Compound	Space group	Functional	Volume-normalised absorption cross-section of a small spherical particle in water over 400–700 nm [μm²/μm³]	Volume-normalised absorption cross-section of a small spherical particle in water over 700–1350 nm [μm²/μm³]
P2TiV	P-3m1	r2SCAN	15	6.0